DFT results

## NbWMo14 in P4/mmm, neutral H interstitial, 32-atom cell, from the pure elements
PBEsol results
E_form: 0.45 eV

## alpha-SrSiO₃, Ca incorporated on the Sr sublattice (Ca_Sr) (site 2 of 2), substituted fraction x = 1/6
MACE-MPA-0+D3(BJ) (machine-learned potential) results
substitutional energy: 0.17 eV

## Ti₃Ru₂ intermetallic in P4/mmm, (1 0 1) surface, 9.0 Å thick
HSE06 results
electronic DOS in a window of about ±0.2 eV centered on the Fermi energy: 0.405 states/eV per atom

## KCuSe (potassium copper selenide) in P6₃/mmc, P incorporated on the Se sublattice (P_Se), substituted fraction x = 1/8
r2SCAN results
remark: doubtful
net spin magnetic moment per cell: 0.393 Bohr magnetons
max. atomic spin moment m_s: 0.036 Bohr magnetons

## 1T-VS₂ in P3̄m1, Al incorporated on the vanadium sublattice (Al_V), doped with 25% aluminum
r²SCAN+D3(BJ) results
electronic DOS in a window of about ±0.4 eV centered on the Fermi energy: 0.448 states/eV per atom
spin polarization near E_F: 76.75 %
net spin magnetic moment per cell: 2.083 Bohr magnetons
max. atomic spin moment m_s: 0.954 Bohr magnetons

## AlGaCo₂Ir₂Ti₂ in P4̄m2, Mg incorporated on the Ti sublattice (Mg_Ti) (site 1 of 2), substituted fraction x = 1/8
r2SCAN results
substitutional energy: 1.51 eV

## CaNiO₃ (calcium nickel oxide) in R3̄c, (112̄0) surface, 10.6 Å thick
LDA results
electronic DOS in a window of about ±0.2 eV centered on the Fermi energy: 0.677 states/eV per atom

## YTaO₄ (yttrium tantalum oxide) in I4₁md, (1 1 0) surface, 12.2 Å thick
vdW-DF-cx results
EA: 3.29 eV